First-principles data

barium molybdenum fluoride (BaMoF5) (No. 19)
functional: r²SCAN+U shifted to the HSE06 gap
refractive index extrapolated to infinite wavelength: 1.64
high-frequency dielectric constant: 2.68
real part of the complex refractive index at 589 nm: 1.65
double refraction at long wavelengths: 0.016
refractive-index anisotropy at 589 nm: 0.016
constringence: 60

Sn2O(C4O4)·H2O (No. 12)
functional: r²SCAN+rVV10 shifted to the HSE06 gap
refractive index extrapolated to infinite wavelength: 2.06
high-frequency dielectric constant: 4.24
real part of the complex refractive index at 589 nm: 2.16
double refraction at long wavelengths: 0.356
refractive-index anisotropy at 589 nm: 0.424
constringence: 13

Y5Si3N9 (No. 64)
functional: r²SCAN shifted to the HSE06 gap
refractive index extrapolated to infinite wavelength: 2.42
high-frequency dielectric constant: 5.83
real part of the complex refractive index at 589 nm: 2.52
double refraction at long wavelengths: 0.065
refractive-index anisotropy at 589 nm: 0.079
constringence: 18

C10H12N2 (No. 14)
functional: r²SCAN+rVV10 shifted to the HSE06 gap
refractive index extrapolated to infinite wavelength: 1.75
high-frequency dielectric constant: 3.08
real part of the complex refractive index at 589 nm: 1.79
double refraction at long wavelengths: 0.179
refractive-index anisotropy at 589 nm: 0.199
constringence: 31

silver copper fluoride (AgCuF3) (No. 194)
functional: r²SCAN shifted to the HSE06 gap
refractive index extrapolated to infinite wavelength: 1.73
high-frequency dielectric constant: 2.98
real part of the complex refractive index at 589 nm: 1.81
double refraction at long wavelengths: 0.148
refractive-index anisotropy at 589 nm: 0.210
constringence: 8.1

C22H16Ag4N14O12 (P-1)
functional: r²SCAN+rVV10 shifted to the HSE06 gap
refractive index extrapolated to infinite wavelength: 1.84
high-frequency dielectric constant: 3.40
real part of the complex refractive index at 589 nm: 1.89
double refraction at long wavelengths: 0.341
refractive-index anisotropy at 589 nm: 0.370
constringence: 26

Mg2NbPd3Sb3 (Cc)
functional: r²SCAN shifted to the HSE06 gap
refractive index extrapolated to infinite wavelength: 4.63
high-frequency dielectric constant: 21.4
real part of the complex refractive index at 589 nm: 4.43
double refraction at long wavelengths: 0.031
refractive-index anisotropy at 589 nm: 0.067
photon energy at which the direct absorption coefficient reaches 1 μm⁻¹: 0.99 eV

Cs2PuCl6 (P-3m1)
functional: r²SCAN+rVV10 shifted to the HSE06 gap
refractive index extrapolated to infinite wavelength: 1.77
high-frequency dielectric constant: 3.13
real part of the complex refractive index at 589 nm: 1.81
double refraction at long wavelengths: 0.047
refractive-index anisotropy at 589 nm: 0.060
photon energy at which the direct absorption coefficient reaches 1 μm⁻¹: 2.83 eV
experiment: refractive index = 1.728 (at 589 nm, middle principal value)

calcium tin telluride (CaSnTe2) (No. 123)
functional: r²SCAN+rVV10 shifted to the HSE06 gap
refractive index extrapolated to infinite wavelength: 4.59
high-frequency dielectric constant: 21.0
real part of the complex refractive index at 589 nm: 3.34
double refraction at long wavelengths: 0.343
refractive-index anisotropy at 589 nm: 0.755
photon energy at which the direct absorption coefficient reaches 1 μm⁻¹: 0.63 eV

IrNaIO6 (No. 149)
functional: r²SCAN shifted to the HSE06 gap
refractive index extrapolated to infinite wavelength: 2.39
high-frequency dielectric constant: 5.72
real part of the complex refractive index at 589 nm: 2.14
double refraction at long wavelengths: 0.664
refractive-index anisotropy at 589 nm: 0.822
photon energy at which the direct absorption coefficient reaches 1 μm⁻¹: 1.68 eV

sodium strontium antimonide (Na4SrSb2) (No. 166)
functional: r²SCAN+rVV10 shifted to the HSE06 gap
refractive index extrapolated to infinite wavelength: 2.85
high-frequency dielectric constant: 8.13
real part of the complex refractive index at 589 nm: 3.68
double refraction at long wavelengths: 0.034
refractive-index anisotropy at 589 nm: 0.008
photon energy at which the direct absorption coefficient reaches 1 μm⁻¹: 1.47 eV

potassium cobalt rhodium chloride (KCo2RhCl8) (No. 148)
functional: r²SCAN+U+rVV10 shifted to the HSE06 gap
refractive index extrapolated to infinite wavelength: 1.98
high-frequency dielectric constant: 3.91
real part of the complex refractive index at 589 nm: 2.08
double refraction at long wavelengths: 0.003
refractive-index anisotropy at 589 nm: 0.005
constringence: 11

silver fluoride (Ag3F4) (No. 122)
functional: r²SCAN shifted to the HSE06 gap
refractive index extrapolated to infinite wavelength: 2.43
high-frequency dielectric constant: 5.90
real part of the complex refractive index at 589 nm: 2.89
double refraction at long wavelengths: 0.630
refractive-index anisotropy at 589 nm: 2.119
photon energy at which the direct absorption coefficient reaches 1 μm⁻¹: 1.67 eV

sodium lithium copper bromide (NaLi2CuBr4) (No. 121)
functional: r²SCAN+rVV10 shifted to the HSE06 gap
refractive index extrapolated to infinite wavelength: 1.70
high-frequency dielectric constant: 2.90
real part of the complex refractive index at 589 nm: 1.73
double refraction at long wavelengths: 0.008
refractive-index anisotropy at 589 nm: 0.009
constringence: 35

tin(IV) sulfate (No. 12)
functional: r²SCAN+rVV10 shifted to the HSE06 gap
refractive index extrapolated to infinite wavelength: 1.68
high-frequency dielectric constant: 2.81
real part of the complex refractive index at 589 nm: 1.69
double refraction at long wavelengths: 0.148
refractive-index anisotropy at 589 nm: 0.157
constringence: 55

barium praseodymium scandium oxide (BaPr2Sc2O7) (No. 136)
functional: r²SCAN shifted to the HSE06 gap
refractive index extrapolated to infinite wavelength: 2.02
high-frequency dielectric constant: 4.08
real part of the complex refractive index at 589 nm: 2.06
double refraction at long wavelengths: 0.013
refractive-index anisotropy at 589 nm: 0.014
constringence: 39

C17H16N2 (No. 2)
functional: r²SCAN+rVV10 shifted to the HSE06 gap
refractive index extrapolated to infinite wavelength: 1.80
high-frequency dielectric constant: 3.23
real part of the complex refractive index at 589 nm: 1.85
double refraction at long wavelengths: 0.258
refractive-index anisotropy at 589 nm: 0.305
constringence: 19

LiCmCl4 (No. 88)
functional: r²SCAN shifted to the HSE06 gap
refractive index extrapolated to infinite wavelength: 1.79
high-frequency dielectric constant: 3.21
real part of the complex refractive index at 589 nm: 1.82
double refraction at long wavelengths: 0.016
refractive-index anisotropy at 589 nm: 0.017
constringence: 48

C17H15N2O3P (No. 2)
functional: r²SCAN+rVV10 shifted to the HSE06 gap
refractive index extrapolated to infinite wavelength: 1.79
high-frequency dielectric constant: 3.20
real part of the complex refractive index at 589 nm: 1.84
double refraction at long wavelengths: 0.222
refractive-index anisotropy at 589 nm: 0.241
constringence: 22

CsAgI2 (I4/mcm)
functional: r²SCAN+rVV10 shifted to the HSE06 gap
refractive index extrapolated to infinite wavelength: 2.01
high-frequency dielectric constant: 4.05
real part of the complex refractive index at 589 nm: 2.08
double refraction at long wavelengths: 0.091
refractive-index anisotropy at 589 nm: 0.106
constringence: 20

gadolinium ruthenium oxide (Gd3RuO7) (No. 63)
functional: r²SCAN shifted to the HSE06 gap
refractive index extrapolated to infinite wavelength: 2.33
high-frequency dielectric constant: 5.43
real part of the complex refractive index at 589 nm: 2.50
double refraction at long wavelengths: 0.036
refractive-index anisotropy at 589 nm: 0.066
photon energy at which the direct absorption coefficient reaches 1 μm⁻¹: 2.40 eV

Al2BePo4 (No. 82)
functional: r²SCAN shifted to the HSE06 gap + SOC
refractive index extrapolated to infinite wavelength: 3.21
high-frequency dielectric constant: 10.3
real part of the complex refractive index at 589 nm: 3.87
double refraction at long wavelengths: 0.042
refractive-index anisotropy at 589 nm: 0.038
photon energy at which the direct absorption coefficient reaches 1 μm⁻¹: 0.96 eV

C18H14ClF3O2 (P21)
functional: r²SCAN+rVV10 shifted to the HSE06 gap
refractive index extrapolated to infinite wavelength: 1.70
high-frequency dielectric constant: 2.90
real part of the complex refractive index at 589 nm: 1.74
double refraction at long wavelengths: 0.241
refractive-index anisotropy at 589 nm: 0.274
constringence: 27

Ba6Sc2Al4O15 (P2/c)
functional: r²SCAN shifted to the HSE06 gap
refractive index extrapolated to infinite wavelength: 1.86
high-frequency dielectric constant: 3.45
real part of the complex refractive index at 589 nm: 1.89
double refraction at long wavelengths: 0.023
refractive-index anisotropy at 589 nm: 0.024
constringence: 44

AcCmZr2O7 (No. 74)
functional: r²SCAN shifted to the HSE06 gap
refractive index extrapolated to infinite wavelength: 2.03
high-frequency dielectric constant: 4.14
real part of the complex refractive index at 589 nm: 2.07
double refraction at long wavelengths: 0.009
refractive-index anisotropy at 589 nm: 0.010
constringence: 41

chromium tin fluoride (CrSnF4) (No. 15)
functional: r²SCAN+U shifted to the HSE06 gap
refractive index extrapolated to infinite wavelength: 1.76
high-frequency dielectric constant: 3.08
real part of the complex refractive index at 589 nm: 1.80
double refraction at long wavelengths: 0.016
refractive-index anisotropy at 589 nm: 0.027
constringence: 24

Ba3AsN (No. 12)
functional: r²SCAN+rVV10 shifted to the HSE06 gap
refractive index extrapolated to infinite wavelength: 2.89
high-frequency dielectric constant: 8.36
real part of the complex refractive index at 589 nm: 3.68
double refraction at long wavelengths: 0.294
refractive-index anisotropy at 589 nm: 0.602
photon energy at which the direct absorption coefficient reaches 1 μm⁻¹: 1.86 eV

nickel metavanadate (No. 15)
functional: r²SCAN+U shifted to the HSE06 gap
refractive index extrapolated to infinite wavelength: 2.14
high-frequency dielectric constant: 4.58
real part of the complex refractive index at 589 nm: 2.23
double refraction at long wavelengths: 0.142
refractive-index anisotropy at 589 nm: 0.155
constringence: 16

Cm2SiCl2 (No. 164)
functional: r²SCAN+rVV10 shifted to the HSE06 gap
refractive index extrapolated to infinite wavelength: 3.83
high-frequency dielectric constant: 14.7
real part of the complex refractive index at 589 nm: 2.51
double refraction at long wavelengths: 1.571
refractive-index anisotropy at 589 nm: 1.657
photon energy at which the direct absorption coefficient reaches 1 μm⁻¹: 0.60 eV

Mg4Sb2O9 (P-1)
functional: r²SCAN shifted to the HSE06 gap
refractive index extrapolated to infinite wavelength: 1.80
high-frequency dielectric constant: 3.25
real part of the complex refractive index at 589 nm: 1.83
double refraction at long wavelengths: 0.035
refractive-index anisotropy at 589 nm: 0.038
constringence: 43

rubidium thallium magnesium fluoride (RbTl2MgF5) (No. 71)
functional: r²SCAN shifted to the HSE06 gap
refractive index extrapolated to infinite wavelength: 1.75
high-frequency dielectric constant: 3.06
real part of the complex refractive index at 589 nm: 1.79
double refraction at long wavelengths: 0.069
refractive-index anisotropy at 589 nm: 0.088
constringence: 25

neodymium manganese oxide (NdMn2O5) (No. 55)
functional: r²SCAN+U shifted to the HSE06 gap
refractive index extrapolated to infinite wavelength: 2.25
high-frequency dielectric constant: 5.08
real part of the complex refractive index at 589 nm: 2.35
double refraction at long wavelengths: 0.161
refractive-index anisotropy at 589 nm: 0.178
constringence: 16